Simulation summary

When H_i near the interface of In0.5Ga0.5P grown pseudomorphically on GaAs(001) (4.2 Å inside GaAs from interface 1, neighbours 1 As + 1 Ga (charge +1) and 1 Ga (charge -1)) is calculated with HSE06 (remark: one site in one model; its depth differs with its charge; this method missed its lab check; includes rebonding), the ΔQ (+1/-1) is 10.3 amu^½ Å.

We ran r2SCAN on interstitial copper in α-alumina [R-3c] (spin-polarized, total moment 1 μB at charge state 0 and 0 μB at charge state -1, not the lowest-energy structure but a metastable one at charge state -1) (remark: one charge is never the lowest (negative U)) and found that its ΔQ (0/-1) is 3.82 amu^½ Å and its maximum ionic displacement between the 0 and -1 charge states is 0.50 Å.